DFT results

AlGaSSe2 (Cc, monoclinic); HSEsol (remark: doubtful: it includes the strain energy of another functional's geometry); energy of mixing from Ga2SSe2 and Al2SSe2 in the Imm2 structure 2.163 meV/atom